- ordered CdSiP1.5As0.5 [C2]: vdW-DF3-opt2 V/N 22.0 Å³ per atom
- Cr2GaC (chromium gallium carbide) [C2/m]: PBEsol+DMFT maximum long-time d-shell magnetic moment in the paramagnetic phase 0.529 Bohr magnetons, maximum short-time (τ = 0) d-shell moment 1.988 Bohr magnetons, ratio of the quasiparticle effective mass to the band mass 1.475